tantalum disulfide, 2D form by r²SCAN+rVV10 => density of states within about 0.2 eV of the Fermi energy 0.508 states/eV per atom